* low-density non-crystalline InGaZnO$_{4}$ (mass density 4.75 g/cm³), O atom (of a hydroxyl; neighbours Ga at 1.87 Å (which has 4 O), Ga at 1.90 Å (4 O); H at 1.000 Å; 1.0 Å from the defect) at interstitial H (charge +1; as a hydroxyl; nearest metals Ga at 2.5 Å, Ga at 2.5 Å, Zn at 2.6 Å, In at 2.9 Å and In at 3.2 Å): HSE06 ΔSCF on r2SCAN geometries (remark: a learned potential made the glass; the structure isn't a minimum in HSE06; without the cell's charged background, about 0.2 eV higher per unit of positive charge) ΔBE(O 1s) relative to the O mean in the defect-free film 2.07 eV